Calculated properties

SevenNet-0 (machine-learned potential) run on Ti4Cd3 (P6/mmm) finished: formation energy = 0.11 eV per atom
r2SCAN meta-GGA run on Zn5SeTe4 (Imm2) finished: formation energy = -0.61 eV per atom
OFR2 run on YMgAl (P-62m) finished: formation energy = -0.20 eV per atom
AM05 run on AuAg4 (Immm) finished: formation energy = -0.03 eV per atom
DFT (PBEsol) run on TiSiO4 (Cmmm) finished: formation energy = -2.93 eV per atom
DFT-LDA run on MgZnSe2 (I-42d) (remark: doubtful: it includes the strain energy of another functional's geometry) finished: formation energy = -0.93 eV per atom
PET-OMat-S (machine-learned potential) run on HfMnCuRh (F-43m) finished: formation energy = -0.29 eV per atom
HSE06 hybrid DFT run on BaGa2 (I4_1/amd) (remark: doubtful: it includes the strain energy of another functional's geometry) finished: formation energy = -0.43 eV per atom
DFT (PBEsol) run on Pb4SnS3Se2 (Imm2) finished: formation energy = -0.52 eV per atom
DFT-LDA run on Mg5STe4 (Imm2) finished: formation energy = -0.95 eV per atom
DFT (PBEsol) run on PtAl7 (Fm-3m) finished: formation energy = -0.25 eV per atom
r2SCAN meta-GGA run on SrAcGaO4 (I4mm) finished: formation energy = -2.98 eV per atom